yttrium zinc iron oxide (YZnFeO6) in P312, no. 149 by PBEsol+DMFT → largest long-lived d-shell local moment in the paramagnetic state 2.517 Bohr magnetons, maximum equal-time d-shell moment 2.879 Bohr magnetons
ordered Ge1.75Si1.25C in P1, no. 1 by GFN1-xTB (tight binding) → near-Fermi-level density of states (DOS, window half-width ≈ 0.4 eV) 0.169 states/eV per atom
Hf2ZrTiTe8 in C2/m, sheet, 1 layer by HSE06+D3(BJ) → calculated electronic band gap 0.00 eV
In2 La6 Ni2 S13 Sb1 in P3, no. 143 by SOGGA (remark: not the ground state) → largest atomic spin magnetic moment 1.155 Bohr magnetons
barium strontium copper oxide (BaSrCu6O8) in Immm, no. 71 by PBEsol+DMFT → largest long-lived d-shell local moment in the paramagnetic state 0.460 Bohr magnetons, maximum equal-time d-shell moment 0.909 Bohr magnetons, mass enhancement m*/m 3.237
Ag1 Bi3 Br2 O4 in Amm2, no. 38, Ge_Bi center (site 2 of 3), 1 in 9 by r²SCAN → substitution energy E_sub 0.81 eV
ordered Mg0.8Zn0.2Ag(110) in P4/mmm, no. 123, 4.6 Å film by r2SCAN+SOC → work function Φ 3.90 eV
Al1 As4 Ga7 P4 in R3m, no. 160, neutral Vac_As center (site 1 of 4), 48-atom cell by r2SCANh (remark: doubtful) → calculated width of the largest electronic gap close to EF 0.382 eV, total magnetic moment per cell 1 Bohr magnetons, largest atomic spin magnetic moment 0.130 Bohr magnetons
TlSe-type KInS2 in I4/mcm, (101) surface, 12.6 Å film by r²SCAN → surface energy per unit area 0.52 J/m^2
Zr3NiIrPdAl3 in P-6 by r²SCAN → 589 nm reflectivity 58.80 %, refractive index n (λ = 589 nm) 3.965, 589 nm extinction coefficient 3.720, refractive index n (λ = 193 nm) 1.385, 193 nm extinction coefficient 2.052
CdGaNO in Pca21 by r²SCAN → electron effective mass 0.14 m0
zirconium tantalum silicide (ZrTaSi) in P4/nmm, no. 129, (100) surface plane, 9.5 Å film by HSE06 → calculated electronic band gap 0.00 eV
hafnium ruthenium antimonide (HfRuSb) in F-43m, no. 216, neutral Vac_Hf center, 24-atom cell by LDA → near-Fermi-level density of states (DOS, window half-width ≈ 0.4 eV) 0.851 states/eV per atom
Hf3 S5 Se3 Zr1 in P3m1, no. 156, neutral S_Se center (site 2 of 3), 36-atom cell, from the pure elements by PBEsol (remark: doubtful: it includes the strain energy of another functional's geometry) → defect formation enthalpy ΔHf -0.48 eV
hafnium titanium carbide (Hf2TiC3) in P-3m1, no. 164, B_C center (site 3 of 4), 1 in 24 by r²SCAN → substitution energy E_sub 1.54 eV
hafnium aluminum boride (Hf2AlB6), (10-10)-cut slab, about 9 Å thick ({11-20} on the underlying hexagonal axes), with Zr for the outermost Hf by r²SCAN (remark: doubtful) → near-Fermi-level density of states (DOS, window half-width ≈ 0.2 eV) 0.308 states/eV per atom